{"formula": "Ge2BiSbS6", "sg": "#8", "xc": "PBEsol", "volume per atom [Å³/atom]": 21.4}
{"formula": "L21 VFe2Al", "case": "-1% equibiaxial strain in (001)", "xc": "PET-OMat-S (machine-learned potential)", "volume per atom [Å³/atom]": 11.4}
{"formula": "ordered Ga0.25Al0.75Sb0.25As0.75", "sg": "#156", "xc": "PBEsol", "volume per atom [Å³/atom]": 24.4}
{"formula": "Sr2ZrPtO6", "sg": "#87", "xc": "r2SCAN", "volume per atom [Å³/atom]": 13.1}
{"formula": "HfZr2S3Se3", "sg": "#8", "case": "-0.8% equibiaxial strain in (001)", "xc": "r²SCAN+D3(BJ)", "volume per atom [Å³/atom]": 23.7}
{"formula": "Sr2Pt4AgSb3", "sg": "#115", "case": "-1.5% axial strain in the [001] direction", "xc": "PET-MAD-S 1.6 (machine-learned potential)", "volume per atom [Å³/atom]": 22.7}
{"formula": "Nb2Cu3Ni", "sg": "#194", "xc": "PBEsol", "volume per atom [Å³/atom]": 13.1}
{"formula": "Zr3Pt2NiGe3", "sg": "#156", "case": "-0.5% equibiaxial strain in (11-20)", "xc": "HSE06", "volume per atom [Å³/atom]": 18.4}